HgPbSeTe (P4mm) by TASK → calculated band gap 0.0 eV